- gaseous Ba(iPr-fmd)2, iPr-fmd: N,N'-diisopropylformamidinato: PBE0-D3(BJ) smallest Ba-N interatomic distance, central atom to ligand 2.590 Å, maximum centre–ligand Ba–N bond distance 2.674 Å, IAO net atomic charge on the central barium atom 1.81 e, Q_Bader of the central Ba 1.60 e